FeY3 (Cmcm, orthorhombic) by r²SCAN (remark: metallic, and in good metals electrons carry most of the heat) => bulk over shear modulus 1.65, longitudinal sound speed 4.11 km/s, transverse sound speed 2.38 km/s, mean sound speed 2.64 km/s, Debye temperature 261 K, minimum lattice thermal conductivity 0.54 W/(m K)
Y3Ca2Te6 (C2/m, monoclinic) by r²SCAN+rVV10 => volume 32.5 Å³/atom
Pt2Ir2Co3 (C2/m, monoclinic) by r²SCAN => states at Fermi level with spin-orbit coupling 0.90 per eV per atom, cohesive energy with spin-orbit coupling 5.29 eV/atom
Cd2Cs2Te2S (C2/m, monoclinic) by r²SCAN+rVV10 => elastic constant (C44) 15.8 GPa, elastic constant (C55) 5.8 GPa, elastic constant (C66) 9.6 GPa, elastic constant (C15) 1.1 GPa, elastic constant (C25) 1.1 GPa, elastic constant (C35) -0.1 GPa
CoKC4O4 (C2/c, monoclinic) by r²SCAN => formation energy -0.88 eV/atom
MgCeLi2Se4 (P2/m, monoclinic) by r²SCAN + spin-orbit coupling => r2SCAN gap with the coupling 0.79 eV
YCrAs3 (Pmc21) by r²SCAN => formation energy -0.77 eV/atom
Ni2ZnK3F9 (P4/mmm, tetragonal) by r²SCAN+U shifted to the HSE06 gap => refractive index at long wavelengths 1.50, electronic permittivity 2.24, refractive index at 589 nm 1.51, birefringence at long wavelengths 0.001, birefringence at 589 nm 0.001, Abbe number 80